{"formula": "Si(100)-(2×1):H,OH with one of each on every dimer and all OH along the same edge of the row", "case": "C atom (in CH2O; bonded to 2 H and O, and to Si of the surface) of reacted HCHO (inserted into a surface Si-Si bond), θ = 0.85 nm⁻²", "xc": "r2SCAN+rVV10", "remark": "the surface is metastable, as it has a lower form; other products may be lower", "shortest bond length C-H [Å]": 1.09, "longest bond length C-H [Å]": 1.10, "bond length C-O [Å]": 1.42, "bond length C-Si (to the surface) [Å]": 1.92, "height above the adsorbate-free surface's top heavy atom [Å]": 0.0}